Simulation summary

r2SCAN meta-GGA gives Sn2Ni4SeS5 (Cm) a mean density of states in a window of roughly ±0.4 eV centred on EF of 0.542 states/eV per atom, a VRH shear modulus G of 27.88 GPa, a Hill Young's modulus EH of 72.82 GPa, a Γ-point frequency of the computational cell's topmost phonon branch of 341.6 cm-1, an E_mix (ref. SnNi2Se3 and SnNi2S3, both P-3m1) of 30.58 meV/atom and a Poisson's ratio (Hill) of 0.306.

HSE06 hybrid DFT predicts that Zn on the Ru site (ZnRu) in RuN2 (Pnnm, orthorhombic) (1 in 8) has a mean density of states in a window of roughly ±0.4 eV centred on EF of 0.187 states/eV per atom.

PET-MAD-S 1.6 (machine-learned potential) gives Mg2Sn5 (P4/mbm, tetragonal) an elastic stiffness c44 of 14.42 GPa, a Poisson's ratio (Hill) of 0.363, a longitudinal wave velocity of the polycrystalline aggregate of 3.313 km/s, a transverse wave speed cT in a polycrystalline solid of 1.535 km/s and a Debye characteristic temperature from elastic data of 175.7 K.

DFT (PBEsol) predicts that a neutral Au vacancy (12-fold site) in Sc6Au5Ga (C2/m) (36-atom cell) has a mean density of states in a window of roughly ±0.4 eV centred on EF of 0.828 states/eV per atom.

BLYP gives Cd substituting for Zn (next to 4 Se) in Hg4Zn2Se3Te3 (P3m1) (1 in 6) (remark: doubtful: it includes the strain energy of another functional's geometry) a ΔE_sub of -0.17 eV.

DFT (PBEsol) predicts that Fr2TlRhF6 (Fm-3m, cubic) has a VRH shear modulus G of 14.74 GPa, a Hill Young's modulus EH of 39.38 GPa, an elastic stiffness c11 of 73.10 GPa, an elastic stiffness c12 of 23.30 GPa and an elastic stiffness c44 of 10.23 GPa.

optB88-vdW predicts that Sb on the As site (SbAs) in ordered AlP0.5As0.5 (R-3m, rhombohedral) (5.56% Sb) has a mean density of states in a window of roughly ±0.4 eV centred on EF of 0.304 states/eV per atom.

DFT (PBEsol) gives TaV3Co2 (Fmm2, orthorhombic) a volume of 13.0 Å3/atom.

r2SCAN meta-GGA predicts that W2MoVO8(010) (Cmmm, orthorhombic) (3.4 Å film) (remark: doubtful) has an electron spin polarization in an energy window around EF of 7.36 % and a largest local magnetic moment (spin contribution) of 1.951 μB.

optPBE-vdW gives Ti2TaW2N5 (P3m1) a mean density of states in a window of roughly ±0.4 eV centred on EF of 0.439 states/eV per atom.

HSEsol gives Sc3GaO(10-10) (P6_3/mmc, hexagonal) (10.5 Å film) a mean density of states in a window of roughly ±0.2 eV centred on EF of 0.721 states/eV per atom.

r2SCAN meta-GGA predicts that Se on the Sb site (SeSb) (site 1 of 2) in ordered AlAs0.5Sb0.5 (Pmm2, orthorhombic) (1 in 12) has an a-axis lattice constant of 4.185 Å, a unit cell dimension b of 12.57 Å, a lattice constant c of 5.864 Å, a doped-site bond distance d_avg, averaged over the 4 nearest neighbours of 2.578 Å and a per-atom volume change ΔV/V0 of -1.171 %.

DFT (PBEsol) gives Sb on the Te site (SbTe) in a sheet of Mo2SSe2Te (25% Sb) (remark: doubtful: the moment doesn't fit the electron count, so bands are partly filled on this k-mesh) a total magnetization of the cell of 0.501 μB and a largest local magnetic moment (spin contribution) of 0.088 μB.

DFT (PBEsol) gives Hf2ZrPt3Al3 (Amm2, orthorhombic) (remark: doubtful: the cell and its end members may not have kept one structure) an E_mix (ref. HfPtAl and ZrPtAl, both P-62m) of -0.264 meV/atom.

r2SCAN meta-GGA predicts that a neutral vacant Zn site (VZn) (site 1 of 4) in CdZn4S2Te3 (Cm, monoclinic) (30-atom cell, from the pure elements) has a formation enthalpy of 2.74 eV.

DFT (PBEsol) gives Li on the Ni site (LiNi) in NiCuGa4 (Fmmm, orthorhombic) (1 in 4) a mean density of states in a window of roughly ±0.4 eV centred on EF of 0.397 states/eV per atom.

r2SCAN meta-GGA gives Sn on the As site (SnAs) in Si3As4 (P-43m, cubic) (1 in 16) a computed HOMO-LUMO gap of 0.000 eV.

BEEF-vdW gives MoCoNi2 (I4/mmm, tetragonal) a mean density of states in a window of roughly ±0.4 eV centred on EF of 1.093 states/eV per atom.

PBEsol+DMFT gives Mn3Fe4(110) (C2/m, monoclinic) (7.6 Å film) a computed E_gap of 0.00 eV.

r2SCAN meta-GGA gives Ba2CuP2O8(001) (C2/m, monoclinic) (6.6 Å film) (remark: not the ground state) an E_vac − E_VBM of 5.44 eV.

HISS gives Mg2Ir3Sb(10-10) (P-3m1, trigonal) (3.8 Å film) (remark: doubtful: it includes the strain energy of another functional's geometry) a γ_surf of 1.99 J m⁻².

optB88-vdW gives HfTi5In6 (Immm, orthorhombic) a mean density of states in a window of roughly ±0.4 eV centred on EF of 0.830 states/eV per atom.

r2SCAN meta-GGA gives the (100) surface of MgNi2P2 (I4/mmm) (7.6 Å film) a mean nearest-neighbour distance of 2.286 Å, a film thickness t from the outermost nuclear positions of 6.012 Å and a shortest interatomic distance of 2.155 Å.

HISS predicts that Ag7Cu2(10-11) (R-3, rhombohedral) (8.3 Å film) (remark: doubtful: it includes the strain energy of another functional's geometry) has a γ_surf of 1.01 J m⁻².

HSE06 hybrid DFT predicts that Ga3NPAs(100) (Imm2, orthorhombic) (5.5 Å film) has an E_vac − E_CBM of 4.42 eV.

HSE06 hybrid DFT gives Sb on the Se site (SbSe) (site 1 of 2) in Ag2Ga2Se3Te (C2, monoclinic) (1 in 12) a computed largest energy gap near the Fermi level of 0.313 eV and a computed HOMO-LUMO gap of 0.000 eV.

r2SCAN+D3(BJ)-ATM gives a neutral vacant Hf site (VHf) (site 2 of 4) in Hf4ZrSe8Te2 (P3m1, trigonal) (45-atom cell) a mean density of states in a window of roughly ±0.4 eV centred on EF of 0.137 states/eV per atom.

DFT (PBEsol) predicts that Ti2VNb2Cr2 (C2/m) has a mean density of states in a window of roughly ±0.4 eV centred on EF of 1.339 states/eV per atom, a Γ-point frequency of the computational cell's topmost phonon branch of 289.5 cm-1 and an E_mix (ref. Ti3Nb2Cr2 and V3Nb2Cr2, both C2/m) of 23.69 meV/atom.

rVV10 gives In on the Mo site (In_Mo) (site 1 of 2) in Mo2VSnS8 (P3m1, trigonal) (1 in 6) (remark: doubtful) a total magnetization of the cell of 2.581 μB.

TM predicts that a neutral P self-interstitial (P_i) in Ti5P3 (P6_3/mcm, hexagonal) (32-atom cell, P-rich) (remark: doubtful: it includes the strain energy of another functional's geometry) has a formation enthalpy of -1.71 eV.

r2SCAN+rVV10 gives Fe3Al (Fm-3m) a mean density of states in a window of roughly ±0.4 eV centred on EF of 0.758 states/eV per atom, an electron spin polarization in an energy window around EF of -54.80 % and a largest local magnetic moment (spin contribution) of 2.626 μB. In the lab, it shows an ordered moment of 2.14 μB (D03, for Fe, the other Fe site, not Fe1).

DFT (PBEsol) predicts that K3ReH6 (Fm-3m, cubic) has a volume of 15.0 Å3/atom.